reaction Al(iPr-amd)I* → AlI* + iPr-amd* on Al/Cu-terminated θ-CuAl2(101), iPr-amd: N,N'-diisopropylacetamidinate | RPBE//rev-vdW-DF2 | forward barrier Ea,fwd, referenced to the adsorbed reactant: 1.31 eV
zircon (ZrSiO4), (P_Si–Y_Zr) defect complex, charge 0, C2v symmetry | RPBE at r2SCAN's lattice | ⟨d(P–O)⟩ over 4 O neighbors of the defect P: 1.548 angstrom
fourth intermediate in the aqueous cleavage of the Si-O bond of SiF3-OAl(OH)2(H2O) (a cluster model of a silicate of Al) by HF, 3 further explicit waters, etchant at 1 mol/L, associative path; at this point: adduct | B3LYP-D4/C-PCM | interatomic distance r(Si-O) for the bond to the departing group: 1.856 angstrom
an extra Zn atom in amorphous La2O3, charge +1, Fermi level at mid-gap, mean over cells' lowest sites | HSE06 on r2SCAN geometries (remark: not checked against measurements; a learned potential made the glass; charge or spin leaves the guest in some cells; the glass settled further in some cells) | dissolution energy with respect to a free Zn atom: -0.66 eV
cubic Y2O3 in Ia-3, Ca on Y's site next to Si on Y's site, charge +1, C1 symmetry, local vibrational mode: the 3rd highest of 4, mainly a stretch of O-Si | RPBE at r2SCAN's lattice (remark: its lab check passed, but had no case like this) | ν_harm: 751 cm⁻¹
elementary step SiH3SiHSiH3(ad) → SiH3SiH(ad) + SiH3(ad) on TiSi(210) terminated by Si atoms (axis order b < c < a) | harmonic transition-state theory on r2SCAN+rVV10//rev-vdW-DF2 (remark: the same calculation in rev-vdW-DF2 missed its lab check on barriers; an adsorbate has partly split) | log10(kf/s⁻¹) at 200 °C: 7.6 | log10(kf/s⁻¹) at 300 °C: 8.5 | log10(kf/s⁻¹) at 400 °C: 9.1
elemental silver in Fm-3m, cubic, in shear on (111) along [1-10], other stresses relaxed | r²SCAN | interatomic distance of the Ag-Ag neighbours stretched most by the load at 0% strain in shear: 2.903 angstrom | interatomic distance of the Ag-Ag neighbours stretched most by the load at 1.4% strain in shear: 2.918 angstrom | interatomic distance of the Ag-Ag neighbours stretched most by the load at 3.5% strain in shear: 2.944 angstrom | interatomic distance of the Ag-Ag neighbours stretched most by the load at 7% strain in shear: 2.992 angstrom | interatomic distance of the Ag-Ag neighbours stretched most by the load at 10.5% strain in shear: 3.047 angstrom | interatomic distance of the Ag-Ag neighbours stretched most by the load at 12.2% strain in shear: 3.076 angstrom
hexagonal gallium(III) nitride, (Cd_Ga–Cd_Ga) defect complex, net spin 3 μB at charge +1 and 2 μB at charge 0 | HSE06 (remark: the spin is unsure; such barriers missed their lab check, and real ones can be far lower) | classical h⁺ capture barrier (CCD curve crossing, q_initial = 0): 0.05 eV
SiGe (F-43m) at a substitutional O doping level of 7.3×10²⁰ cm⁻³ (Ge-site dopant fraction x = 3.12%), ordered alloy, periodic array of neutral dopants, at the undoped r2SCAN lattice, site symmetry mm2, no spin-orbit coupling | r²SCAN (remark: not checked against measurements) | shift on doping of the fourth-lowest level into which the valence band edge splits: 0.657 eV | spectral weight of the fourth-lowest level into which the valence band edge splits: 14 %
aqueous oxidation of the Si-Si bond of Si(OH)-Si at a corner of a ten-atom cage cut from silicon and capped with H, as on a (111) face (a cluster model of silicon) by H2SO5, 3 further explicit waters, etchant at 1 mol/L, its parts already together, multistep oxidation | ωB97M-V/SMD//B3LYP-D4 (remark: this method missed its lab check) | Gibbs free energy of activation ΔG‡ at 25 °C for the greatest climb from the reactants or any previously reached minimum: 95.7 kJ mol⁻¹ | log10 of the Eyring rate constant per bond (s⁻¹) at 25 °C and 1 M preassociated etchant: -4.0
Pd-for-Ru substitution in amorphous Ru37Ta37N26, mean over sites | RPBE on r2SCAN geometries (remark: not checked against measurements; a learned potential made the glass; only 2 sites gave a value) | E_f of the substitutional defect relative to bulk Pd and bulk Ru: 0.09 eV
O vacancy near the interface of HfO2/SiO2 on Si(001) (model 2), 3.7 Å into the amorphous HfO2 from interface 3, the second interface of SiO2 with HfO2, at a site bonded to 3 Hf | HSE06 (remark: one site in one model; a metastable level; this method missed its lab check; includes rebonding) | 1D configuration coordinate offset ΔQ, charge states +1/0: 6.8 amu^½ Å
near-interface Si dangling bond with three Si back-bonds at HfO2/Si(001), 0.7 Å into the Si from interface 2, the lower (001) face of Si against HfO2, total charge 0, reaction: Si-H + NH3 → Si-NH2 + H2 | HISS (remark: one path at one site in one model; an end point may not be fully relaxed; more than one step, with one saddle converged; not checked against measurements) | TS energy vs. isolated neutral passivated site + NH3(g): 0.74 eV
AlSb (F-43m) with Te on 3.12% of the Sb sites (5.4×10²⁰ cm⁻³), periodic array of neutral dopants, at the undoped r2SCAN+rVV10 lattice, no spin-orbit coupling | TASK on r2SCAN geometries (remark: the same calculation in HSE06 missed its lab check) | optical effective mass of the undoped host in the rigid-band approximation at the same electron concentration: 0.404 m_e | unscreened plasma energy of the undoped host in the rigid-band approximation at the same electron concentration: 1.35 eV
amorphous gallium-zinc oxide (5:1 Ga:Zn), Ga atom (bonded to 4 O at 1.80 to 1.90 Å), defect-free, quenched sample 7 | r²SCAN (remark: such values missed their lab check; a learned potential made the glass) | ⁷¹Ga C_Q: 15.7 MHz | EFG asymmetry parameter η: 0.34
4H-carborundum, (Mg_Si–Sc_Si) defect complex, 4H polytype, charge -1, spin 1, on the hexagonal site of Si and the quasi-cubic site of Si, about C1 symmetry, nucleus: Si with 4 C at 1.85 to 1.89 Å, 3.44 Å from the atom with the most spin | DD-PBE0 on HSE06 geometries (remark: the ground state is unsure) | local spin population from Voronoi analysis: 0.004 electrons
α-aluminium oxide in R-3c, rhombohedral, Ta_Al defect, charge +1, spin 1/2, about C1 symmetry, nucleus: O with 3 Al at 1.86 to 2.04 Å and 1 Ta at 2.09 Å, 2.09 Å from the atom with the most spin | DD-PBE0 on HSE06 geometries | isotropic ¹⁷O hyperfine constant A_iso: -4.50 MHz | anisotropic ¹⁷O hyperfine coupling constant b (A∥ = a + 2b): -4.88 MHz | eQV_zz/h at the ¹⁷O nucleus: 2.78 MHz | local spin population from Voronoi analysis: 0.044 electrons
SiO2 (amorphous, Si-CH3 coverage 4.1 nm⁻²), O atom (in a molecule with no bond to the surface; bonded to C; one of 6 alike) of intact adsorbed dicobalt hexacarbonyl tert-butylacetylene, coverage 0.69 per nm² | r2SCAN ΔSCF on r2SCAN+rVV10 geometries (remark: not checked against measurements; one small patch, and a learned potential made the glass) | initial-state part of the O 1s shift (relative to O bonded to C in gaseous CCTBA): -0.37 eV
Al(CH3CH(CH2)CH3)2(Me-amd) adsorbed on Al-terminated Ni2Al3(10-11), Me-amd: N,N'-dimethylacetamidinate | optB88-vdW//rev-vdW-DF2 (remark: the same calculation in rev-vdW-DF2 missed its lab check) | adsorption energy (negative values indicate binding): -2.55 eV | formation energy taking Al(s), CH4(g), NH3(g) and H2(g) as the reference states: 5.55 eV
the aqueous cleavage of the Si-As bond of SiF3-AsH2 (a cluster model of arsenic-doped silicon) by F⁻, 3 further explicit waters, etchant at 1 mol/L, associative path | LC-ωPBE-D3(BJ)/SMD//B3LYP-D4 (remark: this method missed its lab check) | G(first intermediate, adduct) − G(separated reactants) at 25 °C: -16.3 kJ mol⁻¹ | ΔG of TS2 vs. separated reactants (Si–O formation, 25 °C): 7.7 kJ mol⁻¹ | second-intermediate free energy referenced to the free reactants (adduct, 25 °C): -2.5 kJ mol⁻¹ | TS3 free energy relative to infinitely separated reactants (Si–As scission with 2 H transfers, T = 25 °C): 39.2 kJ mol⁻¹ | Gibbs free energy change from the separated reactants to the product complex at 25 °C: -92.9 kJ mol⁻¹
non-crystalline In–Ga–Zn oxide with [In]:[Ga]:[Zn] = 4:1:1, H atom (neighbours Zn at 1.75 Å (which has 3 O), In at 1.84 Å (5 O); nearest O at 2.51 and 2.82 Å) at interstitial H (charge -1; as H on metal; nearest metals Zn at 1.8 Å, In at 1.8 Å, Zn at 3.2 Å, Ga at 3.4 Å and Ga at 3.7 Å) | LAK on r2SCAN geometries (remark: such values missed their lab check, which had only other elements; a learned potential made the glass; usually not the lowest form at this charge; includes a lasting rearrangement of the glass) | ²H C_Q: 0.067 MHz | EFG asymmetry parameter η: 0.19
interstitial H in amorphous In-W oxide (In:W = 14:1), mean over samples | HSE06 (relaxed in HSE06) + transition-state theory with r2SCAN prefactors (remark: a learned potential made the glass; the activation energy is too high, to judge by measurements on In-Ga-Zn oxides) | log10 diffusion coefficient (cm²/s) of the defect with charge +1 at T = 100 °C: -18.1 | log10 diffusion coefficient (cm²/s) of the defect with charge +1 at T = 200 °C: -14.7 | log10 diffusion coefficient (cm²/s) of the defect with charge +1 at T = 300 °C: -12.4 | log10 diffusion coefficient (cm²/s) of the defect with charge +1 at T = 400 °C: -10.8
TiN(001)/monoclinic ZrO2(010)/TiN(001) capacitor with excess oxygen (5.5 atoms/nm²), N atom (bonded to 4 Ti at 1.99 to 2.19 Å; 3.6 Å from the defect's centre; in the electrode's outer plane) at interstitial O (2.5 Å into the monoclinic ZrO2(010) from the electrode's outer plane) in a stack | r2SCAN ΔSCF (remark: atoms' shifts narrowly missed their lab check; one small model of the interface; includes a wider rearrangement of the stack; atoms move off their sites) | Fermi-level-referenced N 1s binding energy (calibrated with one measured line): 396.17 eV | N 1s XPS chemical shift from the mean line of the electrode interior in the defect-free stack: -1.01 eV
gaseous YCp2Br⁺, doublet, cation of: bromobis(cyclopentadienyl)yttrium | ωB97X-D3(BJ) | shortest center-to-ligand Y-C distance: 2.541 angstrom | longest Y–C distance from the central atom to a ligand: 2.726 angstrom | Y–Br distance: 2.584 angstrom | lowest value of ∠Br–Y–Cp: 100 deg | Br-Y-Cp angle (max.): 134 deg | ∠(Cp_cent–Y–Cp_cent): 126 deg